Calculated properties

At the DFT-r2SCAN level, SrCaSn (No. 62) shows a magnetic moment per atom of 0.00 μB/atom. According to DFT-r2SCAN, CaOsSi (No. 129) has a magnetic moment per atom of 0.00 μB/atom. According to DFT-r2SCAN, Ca3CrN4 (No. 114) has a magnetic moment per atom of 0.00 μB/atom. According to DFT-r2SCAN, Th2Sn (No. 140) has a magnetic moment per atom of 0.00 μB/atom. At the r2SCAN+rVV10 level, Ba3GaS4Br (No. 140) shows a magnetic moment per atom of 0.00 μB/atom. According to DFT-r2SCAN, RhP3 (No. 167) has a magnetic moment per atom of 0.00 μB/atom. At the r2SCAN+rVV10 level, TlAuCl4 (P-1) shows a magnetic moment per atom of 0.00 μB/atom. According to DFT-r2SCAN, Lu4RuIr (No. 123) has a magnetic moment per atom of 0.00 μB/atom. At the DFT-r2SCAN level, NbPdSi (No. 62) shows a magnetic moment per atom of 0.00 μB/atom. At the DFT-r2SCAN level, Re8RuAl2Si3 (No. 99) shows a magnetic moment per atom of 0.00 μB/atom. According to DFT-HSE06, Mg7H12F2 (No. 12) has a magnetic moment per atom of 0.00 μB/atom. According to r2SCAN+rVV10, AgAlCl4 (Pc) has a magnetic moment per atom of 0.00 μB/atom.